Calculated properties

When NaBa₂O₆Cl (space group Fm3̄m, no. 225) is calculated with PBEsol (remark: doubtful), the static εr is 12.2.